{"compound": "monoclinic HfO2", "system": "W atom occupying a Hf lattice site (WHf), charge -1, spin 3/2, about C1 symmetry, nucleus: O with 2 Hf at 2.03 to 2.11 Å and 1 W at 2.11 Å, 2.11 Å from the atom with the most spin", "method": "r2SCAN on HSE06 geometries", "¹⁷O NQCC [MHz]": -2.06, "integrated spin magnetization in the atom's Voronoi volume [electrons]": 0.087}
{"compound": "α-quartz SiO2", "space_group": "P3_221", "system": "Sc atom occupying a Si lattice site (ScSi), charge 0, spin 1/2, about C1 symmetry, nucleus: O with 1 Si at 1.59 Å and 1 Sc at 1.91 Å, 2.94 Å from the atom with the most spin", "method": "r2SCAN on HSE06 geometries", "remark": "HSE06, which gave the structure, may spread the hole too far; the sign means little, as η is near 1", "¹⁷O NQCC [MHz]": 2.63}